DFT results

| Crystal | Space group | Theory | Remark | Result |
|---|---|---|---|---|
| WMoO6 | Pmma | rSCAN | doubtful | hole effective mass mh* harmonically averaged over directions 1.627 m_e |
| Ga2ScN3 | P3m1 | DFT-PBEsol | - | lowest zone-center optical phonon frequency (negative if imaginary) 97.69 1/cm; ⟨ε∞⟩ 6.514 |
| CoAg4 | P-1 | PET-OMat-S (machine-learned potential) | - | mean atomic volume 16.6 Å³/atom |
| BaPd2PAs | P4mm | PET-OMat-S (machine-learned potential) | - | lowest zone-center optical phonon frequency (negative if imaginary) 81.16 1/cm |